First-principles data

Within HSE06, a germanium atom occupying an aluminum lattice site (Ge_Al) in cubic AlAs is found to have a minimum Ge–As interatomic distance in charge state +1 of 2.46 angstrom and a Ge displacement from the ideal lattice site, charge state +1 of 0.02 angstrom.
A germanium atom occupying a boron lattice site (Ge_B) in zinc-blende BAs was studied in r2SCAN, where its minimum Ge–As interatomic distance in charge state +1 equals 2.30 angstrom and its Ge displacement from the ideal lattice site, charge state +1 equals 0.03 angstrom.